As measured, HNa (Fm-3m) has a refractive index of 1.47 (B1, at 589 nm). When HNa [Fm3̄m, No. 225] is calculated with r2SCAN shifted to the HSE06 gap, the refractive index at long wavelengths is 1.65, the electronic permittivity is 2.72, the refractive index at 589 nm is 1.70, the Abbe number is 20, the onset of direct absorption at 1 per μm is 5.81 eV and the calculated onset above band gap is 0.96 eV.